4H-carborundum, S_C-V_Si associate, 4H polytype, charge +1, spin 3/2, on the hexagonal site of Si and the quasi-cubic site of C, about Cs symmetry, nucleus: Si with 4 C at 1.84 to 1.89 Å, 1.84 Å from the atom with the most spin
functional: hybrid DFT (HSE06)
remark: a state with opposed spins is lower; the ground state is unsure; the isotropic part lacks core polarization
smallest-magnitude principal value of the ²⁹Si hyperfine tensor: 10.7 MHz
²⁹Si hyperfine parameter A_2 (principal values ordered by magnitude): 11.2 MHz
²⁹Si principal hyperfine coupling constant of largest magnitude: 11.7 MHz